Computed values

Ba2Rh [P-3m1], on the lattice of Ba2Au
functional: r2SCAN
electronic DOS in a window of about ±0.2 eV centered on the Fermi energy: 0.757 states/eV per atom
Fermi velocity averaged over the Fermi surface: 3.898 10⁵ m/s
direction-averaged ωp: 2.618 eV
Drude plasma frequency for light polarized in the basal plane: 2.568 eV
intraband plasma energy for polarisation parallel to the c axis: 2.715 eV
product of resistivity and electron mean free path, averaged over directions: 29.74 10⁻¹⁶ Ω m²

LiRh2Al intermetallic [Fm-3m], on the lattice of MnRh2Al
functional: LDA
electronic DOS in a window of about ±0.2 eV centered on the Fermi energy: 0.730 states/eV per atom
Fermi velocity averaged over the Fermi surface: 5.306 10⁵ m/s

Hf2TiRh intermetallic [P4/mmm], on the lattice of Hf2MnRh
functional: PBEsol
electronic DOS in a window of about ±0.2 eV centered on the Fermi energy: 1.173 states/eV per atom
Fermi velocity averaged over the Fermi surface: 3.119 10⁵ m/s

Au2CrO2 (gold chromium oxide) [P-3m1], +1% biaxial strain in the (0001) plane, other dimensions held
functional: r2SCAN+rVV10
remark: doubtful
electronic DOS in a window of about ±0.2 eV centered on the Fermi energy: 0.359 states/eV per atom

CoIrAg [I4mm], on the lattice of CoNiAg
functional: PBEsol
electronic DOS in a window of about ±0.2 eV centered on the Fermi energy: 1.124 states/eV per atom
Fermi velocity averaged over the Fermi surface: 2.902 10⁵ m/s
spin polarisation of the electronic states near the Fermi level: 6.00 %
highest spin magnetic moment among all atomic sites: 0.983 Bohr magnetons

MgNi2In intermetallic [P4/mmm]
functional: vdW-DF-cx
electronic DOS in a window of about ±0.2 eV centered on the Fermi energy: 0.598 states/eV per atom
Fermi velocity averaged over the Fermi surface: 4.878 10⁵ m/s

Ag2Cu3Al2 [C2/m]
functional: r2SCAN
electronic DOS in a window of about ±0.2 eV centered on the Fermi energy: 0.247 states/eV per atom

TaNb3CN3 [P3m1]
functional: optB86b-vdW
electronic DOS in a window of about ±0.2 eV centered on the Fermi energy: 0.345 states/eV per atom

ZrGaZn2 intermetallic [I4/mmm], on the lattice of ZrGaAl2
functional: HSE06
electronic DOS in a window of about ±0.2 eV centered on the Fermi energy: 0.641 states/eV per atom
Fermi velocity averaged over the Fermi surface: 5.230 10⁵ m/s

Ti2Al intermetallic [P-62m]
functional: r2SCAN+rVV10
electronic DOS in a window of about ±0.2 eV centered on the Fermi energy: 0.581 states/eV per atom

LiS8 [C2/m]
functional: rVV10
electronic DOS in a window of about ±0.2 eV centered on the Fermi energy: 0.281 states/eV per atom

Ba2SrAg intermetallic [P4/mmm]
functional: HSE06
electronic DOS in a window of about ±0.2 eV centered on the Fermi energy: 0.982 states/eV per atom
Fermi velocity averaged over the Fermi surface: 2.419 10⁵ m/s

Ta3Mo5 intermetallic [Fmmm]
functional: r2SCAN
electronic DOS in a window of about ±0.2 eV centered on the Fermi energy: 0.493 states/eV per atom

BaGa2Al4 [Cmmm]
functional: HSE06
electronic DOS in a window of about ±0.2 eV centered on the Fermi energy: 0.316 states/eV per atom

TaOs2In intermetallic [Fm-3m]
functional: r2SCAN
electronic DOS in a window of about ±0.2 eV centered on the Fermi energy: 0.030 states/eV per atom

Ti2NbAl5 [Pmmm]
functional: HSE12s
electronic DOS in a window of about ±0.2 eV centered on the Fermi energy: 0.281 states/eV per atom

WC-type NbN
functional: r2SCAN+D3(BJ)
electronic DOS in a window of about ±0.2 eV centered on the Fermi energy: 0.090 states/eV per atom

MgPtIn intermetallic [F-43m]
functional: SOGGA
electronic DOS in a window of about ±0.2 eV centered on the Fermi energy: 0.440 states/eV per atom
Fermi velocity averaged over the Fermi surface: 9.061 10⁵ m/s
shear modulus (VRH average): 24.39 GPa
modulus of elasticity (Hill average): 67.44 GPa
single-crystal elastic constant C11: 130.9 GPa
single-crystal elastic constant C12: 77.88 GPa

Sr2N2Cl [C2/c]
functional: r2SCAN+rVV10
electronic DOS in a window of about ±0.2 eV centered on the Fermi energy: 0.395 states/eV per atom

TaNbCN [P63mc]
functional: LDA
electronic DOS in a window of about ±0.2 eV centered on the Fermi energy: 0.302 states/eV per atom

V7Cu intermetallic [Im-3m]
functional: PBEsol
electronic DOS in a window of about ±0.2 eV centered on the Fermi energy: 1.256 states/eV per atom
shear modulus (VRH average): 55.74 GPa
modulus of elasticity (Hill average): 152.8 GPa
single-crystal elastic constant C11: 288.2 GPa
single-crystal elastic constant C12: 150.1 GPa
single-crystal elastic constant C44: 48.27 GPa

LaNi2PC [Cmcm], on the lattice of LaNi2PN
functional: PBEsol
electronic DOS in a window of about ±0.2 eV centered on the Fermi energy: 0.702 states/eV per atom

PdSi (palladium silicide) [Cmcm]
functional: optB88-vdW
electronic DOS in a window of about ±0.2 eV centered on the Fermi energy: 0.302 states/eV per atom
Fermi velocity averaged over the Fermi surface: 5.491 10⁵ m/s

FeAl2Si (iron aluminum silicide) [P63/mmc]
functional: r2SCAN-L
electronic DOS in a window of about ±0.2 eV centered on the Fermi energy: 0.329 states/eV per atom

BaRuIrGe2 (barium ruthenium iridium germanide) [I-4m2]
functional: r2SCAN-L
electronic DOS in a window of about ±0.2 eV centered on the Fermi energy: 0.419 states/eV per atom

MgCu3S2Te2 [R3m]
functional: HSE06
electronic DOS in a window of about ±0.2 eV centered on the Fermi energy: 0.459 states/eV per atom

CaScCu2Al2 intermetallic [P-3m1]
functional: PBEsol
electronic DOS in a window of about ±0.2 eV centered on the Fermi energy: 0.485 states/eV per atom
shear modulus (VRH average): 43.96 GPa
modulus of elasticity (Hill average): 108.2 GPa
single-crystal elastic constant C11: 166.4 GPa
single-crystal elastic constant C12: 53.51 GPa
single-crystal elastic constant C13: 24.52 GPa

Ba2Au2CoO2Se2 [I4/mmm]
functional: r2SCAN
electronic DOS in a window of about ±0.2 eV centered on the Fermi energy: 0.063 states/eV per atom
spin polarisation of the electronic states near the Fermi level: -29.13 %
highest spin magnetic moment among all atomic sites: 2.527 Bohr magnetons

ordered TiRh2Si0.5Ge0.5 [Cmmm], +0.75% biaxial strain in the (001) plane
functional: r2SCAN
electronic DOS in a window of about ±0.2 eV centered on the Fermi energy: 0.357 states/eV per atom
energy relative to the unstrained structure: 2.352 meV per atom
average of the two in-plane principal stresses (tension taken as positive): 3.588 GPa

Ag3ZnIn2 intermetallic [P4/mmm]
functional: r2SCAN
electronic DOS in a window of about ±0.2 eV centered on the Fermi energy: 0.271 states/eV per atom
direction-averaged ωp: 7.866 eV
Drude plasma frequency for light polarized in the basal plane: 8.226 eV
intraband plasma energy for polarisation parallel to the c axis: 7.090 eV
product of resistivity and electron mean free path, averaged over directions: 10.66 10⁻¹⁶ Ω m²
in-plane ρ0 × λ (⊥ c): 9.980 10⁻¹⁶ Ω m²

RuIr2Ag [P3m1]
functional: HSE06
electronic DOS in a window of about ±0.2 eV centered on the Fermi energy: 0.793 states/eV per atom
Fermi velocity averaged over the Fermi surface: 4.882 10⁵ m/s
shear modulus (VRH average): 93.15 GPa
modulus of elasticity (Hill average): 249.0 GPa
single-crystal elastic constant C11: 473.8 GPa
single-crystal elastic constant C12: 196.7 GPa

Au3AgZn4 intermetallic [R-3m], +1.12% shear strain between [0001] and [11-20]
functional: HSE06
electronic DOS in a window of about ±0.2 eV centered on the Fermi energy: 0.216 states/eV per atom
energy relative to the unstrained structure: 0.151 meV per atom
shear stress: 0.301 GPa